Simulation summary

| formula | system | functional | remark | result |
|---|---|---|---|---|
| β-Si3N4(0001) with Cl and NH coverages of 6.0 and 6.0 nm⁻² | etch step (*N)2(*NH)SiCl + HF(g) + HF(g) → (*N)2SiClF + *NH2 + HF(g) (HF breaking the Si-N back bond (to *NH), with a second HF as the proton's relay), 1.50 nm² cell | r2SCAN+rVV10 | the path runs on past a lower adduct | r(Si–F) (newly formed bond, product) 1.64 Å; r(N–H) (newly formed bond, product) 1.01 Å |
| (2×1)-reconstructed Si(100) surface with each dimer atom capped by one Cl | surface Si atom (bonded to 3 Si, and to C of the adsorbate; 1.9 Å below the adsorbate-free surface's top heavy atom) beside reacted AlMeCl2 (split into AlCl3 (with Cl from the slab, with no bond to the surface) and CH3 (on Si)), coverage 0.85 per nm² | HSE06 ΔSCF on r2SCAN+rVV10 geometries | its lab check passed, but had no case like this; other products may be lower | E_B(Si 2p3/2) (adsorbate-free surface E_vac = 0, calibrated to one experimental line) 105.35 eV; Si 2p3/2 binding energy shift relative to the substrate peak 0.28 eV |
| amorphous Ga-Zn oxide (Ga:Zn = 1:2) | O atom (bonded to 2 Ga and 1 Zn; 3.86 Å from the defect) at interstitial H (charge -1; as H on metal; nearest metals Zn at 1.6 Å, Zn at 1.7 Å, Ga at 2.7 Å, Zn at 3.0 Å and Ga at 3.5 Å) | HSE06 on r2SCAN geometries | such values missed their lab check; a learned potential made the glass; usually not the lowest form at this charge; includes a lasting rearrangement of the glass | C_Q(¹⁷O) 4.56 MHz |
| Al diffusion along the coincidence interface of Cu(001) with TiN(001) | matched at 13:9 surface cells, rotated by 33.7°, TiN strained by 1.5% and 1.5% | PBEsol | the same calculation in r2SCAN missed its lab check; an idealized interface | energy of Al in the substitutional position above its ground-state configuration there 0.00 eV; energy of the Al_Cu–V_Cu pair relative to the most stable Al state there 0.29 eV; interstitial or interstitialcy Al defect energy, with the most stable Al state there as zero 0.45 eV |